Calculated properties

According to LAK, Mg₃CdZn₂O₆ (space group P3m1) has an E_f of -2.3 eV per atom.

At the r²SCAN+rVV10 level, a (100)-oriented ferroelectric orthorhombic zirconia surface (5.3 Å film) (remark: doubtful: the cells may differ in a second way, such as a distortion that only some of them made, so their differences needn't come from the stated change) shows an E_surf of 1.6 J m-2. When ZrO2 (amorphous) is measured, the mean surface energy is 0.5 J/m² (surface in air, drop solution calorimetry).

At the hybrid DFT (HSE06) level, a neutral S vacancy (site 8 of 8) in HfSn3S8 (space group Cm) (24-atom cell) shows a calculated electronic gap between occupied and empty levels of 0.105 eV, a M_tot per cell of 0.001 Bohr magnetons and a highest spin moment of any atom of 0.000 Bohr magnetons.

At the vdW-DF-cx level, GaSc2AlB2N6 (space group Cm) shows a me* of 2.63 m_e.

At the HSE06@PBE level, the (001) surface of CsSbO2 (space group C2/c) (9.4 Å film) shows a calculated minimum vertical band gap of 3.493 eV.

According to DFT (PBE), a titanium-for-zirconium substitution in ZrWC (space group P3m1) (1 in 9) has a substitution energy of -0.2 eV.

According to DFT (PBE), the (10-10) surface of Zr2CO (space group R-3m) (4.7 Å film) has an average nearest-neighbor distance of 2.142 Å, a slab thickness d between the centres of the outermost atoms of 4.503 Å and a shortest nearest-neighbor distance of 2.010 Å.

According to DFT (PBE), CaCu5-type SrCu₅ has a DOS within ~0.4 eV of EF of 0.406 states/eV per atom.